Simulation summary

Na₂SrO₂ [#164], neutral vacancy on the Na sublattice (V(Na)), 45-atom simulation cell by DFT-r2SCAN -> net spin moment of the cell 1 μB, largest spin moment on one atom 0.134 μB
ScAgSe₂ [#164], substitutional Ti impurity at the Sc site (Ti(Sc)), substituted fraction x = 1/9 by PBEsol+SOC -> net spin moment of the cell 0.918 μB, largest spin moment on one atom 0.630 μB, largest orbital moment on one atom, in size 0.033 μB
Ca₃MoO₆ [#148], substitutional vanadium impurity at the Mo site (site 2 of 2), substituted fraction x = 1/4 by r2SCAN+rVV10 -> net spin moment of the cell 1 μB, largest spin moment on one atom 0.159 μB
InGa₂P₃ [#31], neutral Ga-on-P antisite defect (Ga(P)) (next to 1 Ga and 3 In), 24-atom simulation cell by PBEsol+D3(BJ) (remark: doubtful) -> net spin moment of the cell 0.181 μB, largest spin moment on one atom 0.019 μB
UCu2P2O10 [C2/m], Cl substituting for O (site 4 of 4), 1 in 20 by DFT-PBEsol (remark: doubtful) -> net spin moment of the cell 0.045 μB, largest spin moment on one atom 0.537 μB
FrIBrCl [R3m], Se substituting for I, 1 in 8 by DFT-r2SCAN -> net spin moment of the cell 1 μB, largest spin moment on one atom 0.468 μB
NaAgCl₆ [#2], neutral native Na interstitial (Naᵢ), 32-atom simulation cell by DFT (LDA) (remark: doubtful) -> net spin moment of the cell 0.069 μB, largest spin moment on one atom 0.019 μB
CaMn₂Bi₂ [#164], substitutional Ga impurity at the Mn site (Ga(Mn)), substituted fraction x = 1/12 by DFT-HSE06 -> net spin moment of the cell 6 μB, largest spin moment on one atom 4.674 μB